Calculated properties

| crystal | space group | case | theory | calculated min. direct gap [eV] |
|---|---|---|---|---|
| Mg2CdP2 | P3m1 | - | TASK | 2.266 |
| Ba4Hf3PbO12 | P4/mmm | - | HSE06 | 2.639 |
| MgCd2WO6 | R3 | under 2.5 GPa pressure | r2SCAN | 3.140 |
| BaMgO2 | P4/nmm | - | LDA | 2.800 |